We ran rev-vdW-DF2//r2SCAN+rVV10 on the reaction Al(NH3)2* + 3 F* → Al vacancy + AlF3(NH3)2(g) at a top Al atom (originally bonded to 5 F) on amorphous AlF3 (1.39 nm² cell) (remark: not checked against measurements; one site of one small amorphous model) and found that its ΔE$_{des}$ of the etch product is 3.41 eV. When the reaction Hf(NMe2)* + 3 F* → Hf vacancy + HfF3(NMe2)(g) at a top Hf atom (originally bonded to 6 F; already out on the surface, 6.3 Å from its lattice site) on fluorinated ($\bar{1}$11) surface of monoclinic HfO$_2$ with 18.3 F atoms per nm² (with surface reconstruction, 1.31 nm² surface cell) is calculated with r2SCAN+rVV10 (remark: not checked against measurements; includes a rearrangement of the surface; the surface has many rebuilt forms, and lower ones may exist; the surface is metastable, as it has a lower form), the ΔE$_{des}$ of the etch product is 2.95 eV.